Simulation summary

1. OH adsorbed on amorphous Ta2O5 with 4.7 OH per nm², coverage 0.79 per nm², intact: rev-vdW-DF2//r2SCAN+rVV10 (remark: not checked against measurements; one small patch, and a learned potential made the glass; the surface is metastable, as it has a lower form; at best metastable, as a reacted form is lower in r2SCAN+rVV10) binding energy to the surface (negative if bound) -1.45 eV
2. MeCpH adsorbed on Al-terminated D023-ZrAl3(110), MeCpH: 1-methylcyclopentadiene: r2SCAN+rVV10//rev-vdW-DF2 (remark: the same calculation in rev-vdW-DF2 missed its lab check) ΔE_ads (negative for stable adsorption) -1.16 eV, formation energy referenced to gas-phase CH4 and H2 6.15 eV
3. MoO2(acac)2 adsorbed on Mo(321) precovered with 5.4 CO per nm², 1.67 nm² cell, acac: acetylacetonate: RPBE//rev-vdW-DF2 (remark: the same calculation in rev-vdW-DF2 missed its lab check on clean surfaces) ΔE_ads (negative for stable adsorption) -1.17 eV
4. SiHCl3 adsorption on clean P4_2/mnm SnO2(110), coverage 0.78 per nm², intact: ωB97M-V//r2SCAN+rVV10 (remark: not checked against measurements; depends on the slab's thickness; at best metastable, as a reacted form is lower in r2SCAN+rVV10) binding energy to the surface (negative if bound) -1.21 eV